Simulation summary

We ran rev-vdW-DF2 on Se3Sn2TaTe5V (space group No. 6) (remark: doubtful) and found that its energy of mixing from VSn2TaSe8 and VSn2TaTe8 in the P2/m structure is 6.543 meV/atom.